First-principles data

Mo2SiP [Pmn21] / DFT-r2SCAN / electron-phonon resistivity at 300 K: 50.5 μΩ·cm